At the DFT-r2SCAN level, MgPt6Zn8 [No. 148] shows an interband contribution to ε2 at 3 eV of 9.2 and an interband contribution to ε2 at 5 eV of 4.8.

According to r2SCAN+rVV10, AsAuK2S4 [No. 11] has a K/μ of 2.20, a longitudinal sound velocity vL of 3.01 km/s, a transverse sound velocity of 1.60 km/s, an average elastic wave velocity vm of 1.79 km/s, a θ_Debye of 179 K and a minimum lattice thermal conductivity of 0.39 W/m·K.